Computed values

Li2Tl2GeTe4 (space group #42) | HSEsol | computed energy gap 0.85 eV
Ga4SnSb2Te (space group #121) | DFT-HSE06 | computed energy gap 0.66 eV
Sm2InGe2 (space group #127) | r2SCAN+rVV10 (remark: 4f levels left out) | computed energy gap 0.00 eV
InSiTe3 (space group #148) | DFT-HSE06 | computed energy gap 1.33 eV
HfCuGeAs (space group P4/nmm) | DFT-r2SCAN | computed energy gap 0.00 eV
MgHfO3 (space group #148) | DFT-HSE06 | computed energy gap 6.77 eV
AgZnInSe3 (space group Cm) | DFT-HSE06 | computed energy gap 0.95 eV
RbNaTa2O6 (space group P4/mmm) | DFT-HSE06 | computed energy gap 3.62 eV
CaAlTaO5 (space group #15) | G0W0 with spin-orbit coupling | computed energy gap 6.36 eV
La3Cu2In3 (space group #12) | DFT-r2SCAN | computed energy gap 0.00 eV
Ga2Sn2Se5 (space group #33) | DFT-r2SCAN | computed energy gap 1.67 eV
ErYAl2O6 (space group #26) | DD-RSH-CAM (remark: 4f levels left out) | computed energy gap 9.02 eV
Cs2CaSe2 (space group #72) | DFT-HSE06 | computed energy gap 3.19 eV
Sc4FeAl3 (space group #123) | DFT-r2SCAN | computed energy gap 0.00 eV
SnGeO4 (space group #109) | DFT-HSE06 | computed energy gap 3.13 eV
Cd6SnO8 (space group #225) | DFT-r2SCAN | computed energy gap 0.55 eV